| Formula | Symmetry | Method | Largest site-resolved magnetic moment [μB] | Magnetization [T] | Magnitude of the spin polarisation of the Fermi-level density of states [%] | Lowest energy among non-FM spin configurations, referenced to FM [meV per magnetic atom] |
|---|---|---|---|---|---|---|
| Mn3RuN | P-4m2, #115 | GGA-PBE | 2.09 | 0.00 | 0.0 | -173 |